At the r²SCAN+rVV10 level, K5US5 in C2/m shows a sizes of spin moments (with spin-orbit coupling, U) of 1.12 μB.

At the r²SCAN+U level, Ca<sub>3</sub>Mn<sub>2</sub>O<sub>9</sub>W in P2<sub>1</sub>/c shows a sizes of spin moments (with spin-orbit coupling, Mn) of 3.37 μB and a net spin moment (with spin-orbit coupling) of 8.00 μB per formula unit.

According to DFT (r2SCAN), Ti2PdSn in I4/mmm has a sizes of spin moments (with spin-orbit coupling, Ti) of 0.86 μB and a net spin moment (with spin-orbit coupling) of 2.14 μB per formula unit.

According to r²SCAN+rVV10, Na<sub>2</sub>NpS<sub>6</sub>Y<sub>2</sub> in C2/m has a sizes of spin moments (with spin-orbit coupling, Np) of 2.76 μB.